- crystalline Si3Ge (P-4m2) with 1.9×10²⁰ cm⁻³ of B impurities at 1.56% Ge-site occupancy, ordered alloy, periodic array of neutral dopants, at the undoped r2SCAN lattice, site symmetry -42m: r2SCAN (remark: not checked against measurements) mean NN distance d_NN of B 2.085 angstrom, off-site displacement of the boron atom 0.00 angstrom, average nearest-neighbor distance of the replaced atom in the undoped crystal 2.396 angstrom
- GaAs (F-43m) with B on 6.25% of the Ga sites (1.4×10²¹ cm⁻³), periodic array of neutral dopants, at the undoped r2SCAN lattice, site symmetry -43m: r2SCAN (remark: not checked against measurements) mean NN distance d_NN of B 2.178 angstrom, off-site displacement of the boron atom 0.00 angstrom, average nearest-neighbor distance of the replaced atom in the undoped crystal 2.454 angstrom
- SiC (polytype 3C, space group F-43m, dopant B, C-site dopant occupancy 3.12%, concentration 1.5×10²¹ cm⁻³), periodic array of neutral dopants, at the undoped r2SCAN lattice, site symmetry -43m: r2SCAN (remark: not checked against measurements) mean NN distance d_NN of B 1.927 angstrom, off-site displacement of the boron atom 0.00 angstrom, average nearest-neighbor distance of the replaced atom in the undoped crystal 1.887 angstrom
- InGaZnO4 (R3m) with B on 25% of the Ga sites (3.1×10²¹ cm⁻³), crystal with Ga and Zn in separate layers, periodic array of neutral dopants, at the undoped r2SCAN lattice, site symmetry 3m: r2SCAN (remark: not checked against measurements) mean NN distance d_NN of B 1.866 angstrom, shortest bond length around B 1.465 angstrom, largest first-shell B–neighbor separation 3.177 angstrom, off-site displacement of the boron atom 0.34 angstrom, average nearest-neighbor distance of the replaced atom in the undoped crystal 1.932 angstrom, direction-averaged linear strain of the lattice at zero stress -0.779 %
- Si3Ge (P-4m2) with B on 2.08% of the Ge sites (2.5×10²⁰ cm⁻³), ordered alloy, periodic array of neutral dopants, at the undoped r2SCAN lattice, site symmetry -42m: r2SCAN (remark: not checked against measurements) mean NN distance d_NN of B 2.087 angstrom, off-site displacement of the boron atom 0.00 angstrom, average nearest-neighbor distance of the replaced atom in the undoped crystal 2.396 angstrom
- 4H-SiC (P63mc) with B on 6.25% of the C sites (3.0×10²¹ cm⁻³), periodic array of neutral dopants, site beside 4 Si (quasi-cubic), at the undoped r2SCAN lattice, site symmetry 3m: r2SCAN (remark: not checked against measurements; another form is close in energy, and other methods may prefer it) mean NN distance d_NN of B 1.934 angstrom, shortest bond length around B 1.914 angstrom, largest first-shell B–neighbor separation 1.941 angstrom, off-site displacement of the boron atom 0.03 angstrom, average nearest-neighbor distance of the replaced atom in the undoped crystal 1.887 angstrom, direction-averaged linear strain of the lattice at zero stress 0.471 %